Calculations on an O vacancy with added 2 F near the interface of Al2O3 on Al0.25Ga0.75N(0001) (1.1 Å inside the a-Al2O3 layer, measured from interface 2 with the N-face (000-1) of Al0.25Ga0.75N) with DFT (r2SCAN) (remark: one site in one model; shallow levels aren't counted) yield a q (E_VBM ≤ EF ≤ E_CBM, Al0.25Ga0.75N) of 0.00 e.
With HISS, we obtain for an N dangling bond (backed by two Al and one Ga) with added H near the interface of SiO2 on the polar faces of Al0.25Ga0.75N (1.0 Å into the Al0.25Ga0.75N from interface 2, the N face, (000-1), of Al0.25Ga0.75N against SiO2) (remark: one site in one model; shallow levels aren't counted; a lower structure may be missing) a q (E_VBM ≤ EF ≤ E_CBM, Al0.25Ga0.75N) of 0.00 e.